PBEsol gives LaOsAl4 (space group Pmma, no. 51) ((010) biaxial strain, ε = +1.2%) an average volume per atom of 19 Å³/atom.
MACE-MPA-0 (machine-learned potential) gives Mn2V3GaS8 (space group R-3m) (remark: not the ground state) a lowest Γ-point phonon frequency excluding acoustic modes (imaginary reported as negative) of -57.13 cm-1.
r2SCAN predicts that Cu4AgAl5 (space group P4/mmm, no. 123) (uniaxial strain ε = -1.2% along [110]) has a calculated VBM–CBM gap of 0.0 eV.
PET-OMat-S (machine-learned potential) gives BaSrBi4O12 (space group C2/m, no. 12) ((001) biaxial strain, ε = +1.6%) a strain energy of 2.233 meV/atom and a mean in-plane stress (negative in compression) of 1.274 GPa.
LDA (VWN) predicts that ZrGeO4 (space group Cmmm) has a hole effective mass mh* harmonically averaged over directions of 1.798 mₑ.
rVV10 gives Hf2VS2Se4 (space group P-3m1, no. 164) (+1.6% [0001] uniaxial strain, lateral dimensions fixed) a density of states N(E) averaged over approximately EF ± 0.2 eV of 0.254 states/eV per atom, a spin polarization near the Fermi level of 78.20 %, a largest local spin magnetic moment μ_spin of 1.250 μ_B, a strain energy of 0.684 meV/atom and a longitudinal stress in uniaxial tension (+) or compression (−) of 0.595 GPa.
r2SCAN gives Zr3VN (space group C2/m, no. 12) an average volume per atom of 18 Å³/atom.
HSE06 predicts that ScTa2Ga4 (space group I4/mmm, no. 139) has an average volume per atom of 17 Å³/atom.